First-principles data

HISS predicts that a (110)-oriented film of Zn4Pd5Pt4 (about 14 Å thick (on the ordered crystal's own axes), with Ir for the outermost Pt) has a net magnetic moment μ of 0.2 μ_B/atom.

r2SCAN meta-GGA predicts that monoclinic Al4GaInP2Sb4 (Cm, #8) has an incompressibility of 61 GPa.